Simulation summary

Task: estimate the GGA-PBE result for Ti2MoMn (P2/m).
Answer: formation energy -0.05 eV per atom

Q: What does DFT-LDA give for Pb3SSeTe (P3m1, #156)?
A: The formation energy is -0.49 eV per atom.